orthorhombic GdRu2B2 (Fddd); GGA-PBEsol; EPC constant λ for minority-spin electrons 0.31; electron–phonon transport coupling constant λ_tr for minority-spin carriers 0.35
tetragonal LaYCu2O2Se2 (P4mm); r²SCAN; static dielectric constant ε_0 19.7
CaAu2F8 (I422), electrons; HSE06 + spin-orbit coupling; thermoelectric power (TEP) at room temperature with doping of 1e+18 per cubic centimetre -688 μV K⁻¹; thermoelectric power (TEP) at room temperature with doping of 1e+19 per cubic centimetre -490 μV K⁻¹; thermoelectric power (TEP) at room temperature with doping of 1e+20 per cubic centimetre -295 μV K⁻¹; thermoelectric power (TEP) at room temperature with doping of 1e+21 per cubic centimetre -124 μV K⁻¹
hexagonal KAs4O6Br (P6/mmm); r2SCAN+rVV10 (remark: without LO-TO splitting); highest Γ-point phonon frequency 811 1/cm
olivine nickel(III) phosphate, evaluated at temperature T = 300 K; r2SCAN+U; 50% thermal conductivity accumulation frequency 71 1/cm; 90% thermal conductivity accumulation frequency 178 1/cm
monoclinic FeTh2S5 (C2/c), evaluated at temperature T = 600 K; r²SCAN; 50% thermal conductivity accumulation frequency 39 1/cm; 90% thermal conductivity accumulation frequency 101 1/cm
cubic Fe2Pt2O7 (Fd-3m); r2SCAN+U (remark: without LO-TO splitting); highest Γ-point phonon frequency 777 1/cm
orthorhombic tritin tetroxide (Pbam), conduction electrons; r2SCAN + spin-orbit coupling; thermoelectric power (TEP) at 900 K with doping of 1e+18 per cubic centimetre -721 μV K⁻¹; thermoelectric power (TEP) at 900 K with doping of 1e+19 per cubic centimetre -527 μV K⁻¹; thermoelectric power (TEP) at 900 K with doping of 1e+20 per cubic centimetre -329 μV K⁻¹; thermoelectric power (TEP) at 900 K with doping of 1e+21 per cubic centimetre -137 μV K⁻¹